Simulation summary

DFT-PBEsol run on CoIn4Ni8 [C2/m, No. 12], in the unit cell of CoPd4Ni8 finished: mean distance to the nearest neighbour = 2.488 Å, mean distance from the In site to its 12 nearest neighbours = 2.572 Å
revTPSS run on HfSbV [I4/mmm, No. 139], biaxially strained by +1% in the (110) plane finished: density of states within about 0.2 eV of the Fermi level = 0.557 states/eV per atom
DFT-r2SCAN run on HfZrPt2AlBi [I-4], +2% uniaxial strain along [001], other dimensions held finished: mean distance to the nearest neighbour = 2.684 Å, shortest distance from Bi to its first shell of neighbours = 2.833 Å, longest distance from Bi to its first shell of neighbours = 3.300 Å
DFT-PBEsol run on AlAs2LaO6 [R-3, No. 148] finished: volume = 12 Å³ per atom
HSE06+D3 run on C6H4N2O [P21/c] finished: computed smallest direct gap = 3.521 eV, hole mass (harmonic mean over directions) = 3.692 m_e
DFT-r2SCAN run on Cr2NiO6Sn [R3, No. 146] finished: density = 6.036 g/cm³, mean distance to the nearest neighbour = 1.987 Å, lattice constant a = 5.113 Å, lattice constant c = 13.76 Å, mean distance from the Ni site to its 6 nearest neighbours = 2.077 Å
DFT-r2SCAN run on La3FeAl2O9 [Cmmm], +1.6% uniaxial strain along [010], other dimensions held finished: net moment = 0.3 μB per atom
DFT-PBEsol run on AlCo5IrMo [Amm2, No. 38], -1.5% (100) biaxial strain, out-of-plane dimension fixed (remark: doubtful: the average over energy may be far from the value at the Fermi level itself, and can even change the other way) finished: density of states within about 0.2 eV of the Fermi level = 1.161 states/eV per atom
TASK run on Ga3InPSb3 [Amm2, No. 38], biaxially strained by +1.5% in the (100) plane finished: median energy of the optical transitions = 3.917 eV
DFT-HSE06 run on FeNiCu2 [I-4m2], on the lattice of FePtCu2 finished: density of states within about 0.2 eV of the Fermi level = 0.226 states/eV per atom, spin polarisation near the Fermi level = 4.13 %, largest spin moment on one atom = 3.469 μB
DFT-r2SCAN run on O6Pb3W [Fm-3m, No. 225], under an applied pressure of 3 GPa finished: lattice constant a = 8.540 Å, density = 9.614 g/cm³, mean distance to the nearest neighbour = 2.179 Å, shortest distance from Pb to its first shell of neighbours = 2.360 Å, longest distance from Pb to its first shell of neighbours = 3.028 Å, change in volume = -2.333 %
SevenNet-0 (machine-learned potential) run on FeIn3 [P4_2/mnm, No. 136], in the unit cell of RuIn3 finished: bulk modulus = 30 GPa